First-principles data

PBEsol run on Cs2TiCl6 (Fm-3m), (111) surface, 5.9 Å film finished: valence band maximum below the vacuum level = 6.66 eV
HSE06 run on Hg5Se4Te (No. 119), (100) face, 8.8 Å film finished: calculated smallest valence-to-conduction band gap at the same k-point = 1.190 eV
LDA run on GaInSSe (No. 187), neutral native Ga interstitial (Ga_i), 32-atom cell, from the pure elements (remark: doubtful: it includes the strain energy of another functional's geometry) finished: E_f = 1.01 eV
PET-OMat-S+D3(BJ) (machine-learned potential) run on bismuth telluroiodide (No. 156) finished: cell volume per atom = 37.4 Å3/atom
WC run on SrWO4 (C2/c), neutral O interstitial, 24-atom cell, from the pure elements (remark: doubtful: it includes the strain energy of another functional's geometry) finished: E_f = 1.25 eV
PBEsol run on Al3ScO6 (No. 164), neutral Sc on the Al site (ScAl) (5-fold site), 40-atom cell, from the pure elements finished: E_f = -0.06 eV
PBEsol run on Li4SrSe2I2 (P4/mmm), neutral I vacancy (4-fold site), 36-atom cell finished: total magnetic moment per cell = 1 μB, largest atomic spin magnetic moment = 0.028 μB
revPBE run on aluminum niobate (No. 60), (010) face, 11.3 Å film finished: valence band maximum below the vacuum level = 6.51 eV
LDA run on rock-salt indium phosphide, substitutional Cd impurity at the In site (CdIn), 1 in 16 (remark: doubtful) finished: electronic DOS in a window of about ±0.4 eV centered on the Fermi energy = 0.505 states/eV per atom
AM05 run on beta-sodium borohydride (No. 137), neutral H vacancy defect (VH), 24-atom cell finished: total magnetic moment per cell = 1 μB, largest atomic spin magnetic moment = 0.321 μB
PBE run on AlFeLa2O6 (No. 148) (remark: not the ground state) finished: cell volume per atom = 11.8 Å3/atom
PBE run on AlAu2, (001)-cut slab, about 9 Å thick, with Ga for the outermost Au finished: electronic DOS in a window of about ±0.2 eV centered on the Fermi energy = 0.333 states/eV per atom